Calculated properties

Crystal & Case & Method & Remark & Shortest O–Ta distance between the molecule and the surface (O in the molecule, Ta in the surface) [Å] & Shortest H–O distance between the molecule and the surface (H in the molecule, O in the surface) [Å] & Largest relative O–H bond length change (elongation) in the adsorbed molecule [%] & net QTAIM (Bader) charge of the adsorbed species [e] \\
\hline
amorphous Ta2O5 with 4.7 OH per nm² & butylphosphonic acid adsorbed, 1.27 nm² cell & r²SCAN+rVV10 & one patch of a glass that a learned potential made; the slab has a lower form & 2.13 & 1.54 & 6 & 0.04 \\